Simulation summary

## gas-phase formation of In(CH3)2Br and BBr2CH3 from In(CH3)3 and BBr3 via ligand exchange
ωB97X-D3(BJ) results
r(In–Br) for the bond formed in the first product: 2.49 Å
In–Br Mayer bond order in the first product (new bond): 0.93
Hirshfeld charge q(In) in the first product: 0.59 e
B-C distance (new bond, second product): 1.55 Å
B–C Mayer bond order in the second product (new bond): 1.23
net charge on B in the second product from Hirshfeld population analysis: 0.14 e

## the product complex of the gas-phase ligand exchange TiBr4 + In(CH3)3 → Ti(CH3)Br3 + In(CH3)2Br, singlet
ωB97X-D3(BJ) results
In–Br distance (bond formed in the reaction): 2.66 Å
Mayer bond order for the indium–bromine bond established in the course of the reaction: 0.47